Simulation summary

Crystal  Space group  Case  Method  Remark  Initial-state B 1s BE shift vs. the perfect crystal (avg. of 3 atoms, 2.2 Å from defect center) [eV]  Initial-state B 1s BE shift vs. the perfect crystal (avg. of 6 atoms, 2.6 Å from defect center) [eV]  Initial-state B 1s BE shift vs. the perfect crystal (avg. of 3 atoms, 3.1 Å from defect center) [eV]
boron nitride  F-43m  pair made of S substituting for N and a missing B atom (SN–VB), defect charge of -2  r²SCAN  such values missed their lab check, which had only other elements  -1.54  -1.62  -1.72